Calculated properties

Q: What does r²SCAN+rVV10 give for Ti-doped polar orthorhombic ZrO2 (Pca2₁) with Ti on 12.5% of cation sites ((001) thin film, in-plane biaxial strain +2%, one Zr28Ti4O64 quasirandom supercell, homogeneous ferroelectric switching along the polar/spacer layer-exchange path) (remark: not checked against measurements)?
A: The energy of the reversed state relative to the start, with the dopants left in place is -4.1 meV per formula unit and the spontaneous polarization (half the charge switched along c) is 33.9 μC/cm².